DFT results

With HSE, we obtain for interstitial H near the interface of orthorhombic Hf0.5Zr0.5O2(100) on amorphous Al2O3 (6.5 Å into the orthorhombic Hf0.5Zr0.5O2 from interface 1, bonded to 1 O at charge +1, bonded to 1 Hf + 1 Zr at charge -1) (remark: one site in one model; the H stays a proton, with its electrons on the stack's own atoms) a spin-only total magnetic moment of the supercell, charge state 0 of 1 μ_B, a closest-neighbor bond length of the H atom, to O, charge state 0 of 0.973 angstrom, a net atomic charge on the H atom from IAO population analysis, charge state 0 of 0.36 e and a highest Hirshfeld atomic spin density, on Zr, q = 0 of 0.40 μ_B.
Calculations on the removal of one surface atom as SiF4(g) on amorphous Si<sub>2</sub>N<sub>2</sub>O with NH<sub>2</sub> (1.7 nm⁻²), OH (3.4 nm⁻²) and NH (3.4 nm⁻²), after adsorption of HF at 6.8 nm⁻² (surface unit cell of 1.18 nm²) with r2SCAN+rVV10 (remark: not checked against measurements; a rebuilt layer, which a real surface needn't reach; an upper bound; one patch of a glass that a learned potential made; the starting surface has a lower form) yield a ΔE<sub>rem</sub> (minimum over sites found, any ligands supplied by the surface) of 2.15 eV.